Simulation summary

Task: estimate the MS-B86bl result for BaCa2Ta2O8 (R3m) (remark: doubtful: the cell and its end members may not have kept one structure).
Answer: excess enthalpy over a mechanical mixture of R-3m Ba3Ta2O8 and R-3m Ca3Ta2O8 50.38 meV per atom

Task: estimate the HSE06 result for Ba3Al2MoO9 (P-3m1) (at p = 4 GPa).
Answer: calculated minimum direct band gap 3.215 eV

Q: What does PET-MAD-S 1.6 (machine-learned potential) give for Ga3Al4P6Sb (R3m) (remark: without LO-TO splitting)?
A: The maximum zone-center phonon frequency (no LO-TO splitting) is 464 1/cm.

Q: What does GFN1-xTB (tight binding) give for Al2InP3 (P6322) (-3.6% biaxial strain in the (10-10) plane, other dimensions held)?
A: The frequency of the lowest Γ-point optical mode (negative values denote imaginary frequencies) is 85.09 1/cm.